formula, case, functional, remark, harmonic frequency ω [1/cm]
β-Si3N4(0001) with 6.0 NH2 and 6.0 NH per nm², "gain peak (mostly the symmetric N-H stretch of hydrogen-bonded NH2 bonded to Si) in the infrared difference spectrum (after less before, reacting groups only, field normal to the surface, 20 cm-1 line width) of the step Ru(dmbd)(CO)3 → Ru(dmbd)(CO)2* + CO (dmbd = 2,3-dimethylbutadiene), 1.5 nm² cell", r2SCAN+rVV10, such values missed their lab check in r2SCAN+rVV10; the product may have lower forms, 3529
"hydroxylated α-cristobalite SiO2(101) (single silanols, 4.9 OH/nm²)", "loss peak (mostly the O-H stretch of weakly hydrogen-bonded OH bonded to Si; the higher in wavenumber of 2 such) in the infrared difference spectrum (after less before, reacting groups only, field normal to the surface, 20 cm-1 line width) of the step O-H* + Si(nPr)Cl3 → O-Si(nPr)Cl2* + HCl, simulation cell of 1.6 nm²", r2SCAN+rVV10, such values missed their lab check in r2SCAN+rVV10; the product may have lower forms, 3777